DFT results

* HfZr4C4 (space group I4/m): HSE06 density of states within about 0.4 eV of the Fermi energy 0.224 states/eV per atom
* HfPt4Se9Te (space group P3m1): r²SCAN+D3(BJ)-ATM density of states within about 0.4 eV of the Fermi energy 0.205 states/eV per atom
* Ti2Al (space group I4/mmm), neutral Al vacancy, 27-atom cell: HISS density of states within about 0.4 eV of the Fermi energy 0.371 states/eV per atom
* Ge2Si5C (space group P3m1), neutral Ge-on-Si antisite (site 2 of 5), 32-atom cell: PBEsol density of states within about 0.4 eV of the Fermi energy 0.102 states/eV per atom
* Ir2RhPt12 (space group I4/m, No. 87): vdW-DF2 density of states within about 0.4 eV of the Fermi energy 1.721 states/eV per atom, mixing energy relative to RhPt4 and IrPt4 in the I4/m structure -1.385 meV per atom
* Ba2Ag3Al4Sn (space group P-4m2, No. 115), neutral Ba vacancy, 30 atoms per supercell: OFR2 density of states within about 0.4 eV of the Fermi energy 0.542 states/eV per atom
* SrCaAu2Ga2 (space group C2/m, No. 12): r²SCAN density of states within about 0.4 eV of the Fermi energy 0.504 states/eV per atom
* Rh3Sn7 (space group Im-3m, No. 229), neutral Rh vacancy, 40 atoms per supercell: HSE06 density of states within about 0.4 eV of the Fermi energy 0.344 states/eV per atom
* Y3NiTe (space group P21/m, No. 11): HSE06 density of states within about 0.4 eV of the Fermi energy 0.640 states/eV per atom
* Cu2SnGeO6 (space group Pmm2, No. 25): PBEsol+D3(BJ) density of states within about 0.4 eV of the Fermi energy 0.394 states/eV per atom
* Al3In5P8 (space group C2/m): PBEsol density of states within about 0.4 eV of the Fermi energy 0.281 states/eV per atom
* V2Ir3Zn (space group P4/mmm, No. 123), neutral vanadium vacancy, 24 atoms per supercell: HISS density of states within about 0.4 eV of the Fermi energy 0.431 states/eV per atom
* Pd5CuGa6 (space group Cmmm, No. 65): SOGGA density of states within about 0.4 eV of the Fermi energy 0.309 states/eV per atom
* Y12Ni6Sn (space group Im-3), neutral Y vacancy, 38-atom cell: LDA density of states within about 0.4 eV of the Fermi energy 0.884 states/eV per atom
* SrAuSi (space group P-6m2, No. 187), Sn substitutional on Si, substitution level 1/8: PBEsol+SOC density of states within about 0.4 eV of the Fermi energy 0.524 states/eV per atom
* SrPt3 (space group C2/m): PBEsol density of states within about 0.4 eV of the Fermi energy 0.578 states/eV per atom
* Ag2SnGeTe4 (space group Fmm2, No. 42): HISS density of states within about 0.4 eV of the Fermi energy 0.035 states/eV per atom
* Pt3Pd3Ge2Si (space group P3, No. 143), neutral Si-on-Ge antisite defect (3-fold site), 27 atoms per supercell: optB88-vdW density of states within about 0.4 eV of the Fermi energy 0.204 states/eV per atom
* 2H-NbS2 (space group P63/mmc): TPSS density of states within about 0.4 eV of the Fermi energy 0.708 states/eV per atom
* V5InBC (space group Imm2, No. 44): vdW-DF2 density of states within about 0.4 eV of the Fermi energy 0.703 states/eV per atom, mixing energy relative to V5InC2 and V5InB2 in the Immm structure -5.557 meV per atom
* rock salt nickel monoxide, In substitutional on Ni, substitution level 1/16: PBEsol (remark: not the ground state; doubtful: two programs disagree under PBEsol) density of states within about 0.4 eV of the Fermi energy 0.760 states/eV per atom, net spin magnetization integrated over the cell 22.69 μ_B, maximum atom-resolved spin moment 1.442 μ_B
* ordered PtSe1.2Te0.8 (space group P-3m1, No. 164), Ga substitutional on Pt (next to 3 Se and 3 Te), substitution level 1/20: r²SCAN+D3(BJ) density of states within about 0.4 eV of the Fermi energy 0.285 states/eV per atom
* LaAuIn5 (space group P4/mmm, No. 123): PBEsol density of states within about 0.4 eV of the Fermi energy 0.440 states/eV per atom
* Zr2TiRuN4 (space group P21/m, No. 11), neutral N vacancy (next to 3 Ti and 3 Zr), 32 atoms per supercell: HSE06 density of states within about 0.4 eV of the Fermi energy 0.213 states/eV per atom